Calculated properties

AlGa₂CrO₆ (space group R3, rhombohedral), neutral Al-on-Cr antisite (Al_Cr), supercell size: 40 atoms / PBEsol+DMFT / maximum dynamically screened moment of a d shell in the paramagnetic state: 2.942 μ_B / maximum instantaneous local moment of a d shell: 3.072 μ_B
CuAgF₃(001) surface (space group Pnma, orthorhombic), d_slab = 5.5 Å / PBEsol+DMFT / maximum dynamically screened moment of a d shell in the paramagnetic state: 0.954 μ_B / maximum instantaneous local moment of a d shell: 0.983 μ_B
3R-lithium titanium disulfide, substitutional Br impurity at the S site (Br_S), doped with 12.5% bromine / PBEsol+DMFT / maximum dynamically screened moment of a d shell in the paramagnetic state: 0.547 μ_B / maximum instantaneous local moment of a d shell: 1.594 μ_B
VMg₃O₄ (space group Pm3̄m, cubic) / PBEsol+DMFT / maximum dynamically screened moment of a d shell in the paramagnetic state: 2.913 μ_B / maximum instantaneous local moment of a d shell: 2.990 μ_B
CuPt₂Co, thin (110)-oriented layer, about 8 Å thick, with aluminum in place of the outermost cobalt / PBEsol+DMFT / maximum dynamically screened moment of a d shell in the paramagnetic state: 1.559 μ_B / maximum instantaneous local moment of a d shell: 1.859 μ_B / ratio of the quasiparticle effective mass to the band mass: 2.978
Co₇Hf₄Ge₆ (space group Im3̄m, cubic) / PBEsol+DMFT / maximum dynamically screened moment of a d shell in the paramagnetic state: 0.157 μ_B / maximum instantaneous local moment of a d shell: 1.421 μ_B
HfCo5 (space group F-43m) / PBEsol+DMFT / maximum dynamically screened moment of a d shell in the paramagnetic state: 1.464 μ_B / maximum instantaneous local moment of a d shell: 1.803 μ_B
CaRh2O6 (space group P-31m), neutral Rh vacancy, 27-atom cell / PBEsol+DMFT / maximum dynamically screened moment of a d shell in the paramagnetic state: 0.631 μ_B / maximum instantaneous local moment of a d shell: 1.631 μ_B
Fe₂LaSi(112̄0) surface (space group R3̄m, rhombohedral), d_slab = 6.1 Å / PBEsol+DMFT / maximum dynamically screened moment of a d shell in the paramagnetic state: 1.847 μ_B / maximum instantaneous local moment of a d shell: 2.348 μ_B / ratio of the quasiparticle effective mass to the band mass: 3.618
Fe3CoSi4 (space group R3), neutral C interstitial, 32-atom cell / PBEsol+DMFT / maximum dynamically screened moment of a d shell in the paramagnetic state: 0.436 μ_B / maximum instantaneous local moment of a d shell: 1.647 μ_B
Ga₂Fe₃, thin (101̄1)-oriented layer, ~8 Å thick / PBEsol+DMFT / maximum dynamically screened moment of a d shell in the paramagnetic state: 2.078 μ_B / maximum instantaneous local moment of a d shell: 2.470 μ_B
GeCr2VSe2S4 (space group P1) / PBEsol+DMFT / maximum dynamically screened moment of a d shell in the paramagnetic state: 3.031 μ_B / maximum instantaneous local moment of a d shell: 3.287 μ_B